Crystal, Case, Method, Remark, Result
"free-standing ZrO2 slab (parent phase: antipolar orthorhombic Pbca, orientation: (211), cation layers: 5)", "orientation referred to a 10.1 Å × 5.3 Å × 5.1 Å cell, in-plane strain εxx = εyy = +3%, uncovered faces", r²SCAN+rVV10, not checked against measurements, "γ_surf (mean of both faces, relative to the equally strained crystal) 1.53 J/m²; total energy minus that of the strain-free bulk P21/c structure 551.3 meV per cation; excess energy of the equally strained parent bulk over the zero-strain bulk monoclinic polymorph (P21/c) 89.2 meV per cation; unsigned vacuum potential jump ΔV_vac between opposite faces 0.00 eV"
unsupported (010) nanosheet comprising 6 cationic layers of orthorhombic Pca21-Hf0.5Zr0.5O2, "polar c axis, layer-by-layer Hf/Zr ordering, 1 adsorbed H2O per face per 27 Å² surface unit cell", one-shot HSE06 on r²SCAN+rVV10 orbitals and geometries, the same calculation in r2SCAN+rVV10 missed its lab check, "γ_surf (mean of both faces, relative to the crystal and free H2O at 0 K) 0.78 J/m²; average adsorption energy E_ads per H2O molecule, referenced to the clean slab (negative if favourable) -1.740 eV"